{"formula": "Al(CH3)2 adsorbed on the Ru(0001) surface", "xc": "rev-vdW-DF2", "remark": "some starts fell apart, so it may be short-lived", "shortest Al-Ru distance (adsorbate Al, surface Ru) [angstrom]": 2.56, "shortest C-Ru distance (adsorbate C, surface Ru) [angstrom]": 2.29, "d_max(Al-C) within the adsorbate [angstrom]": 2.23, "d_max(C-H) within the adsorbate [angstrom]": 1.11}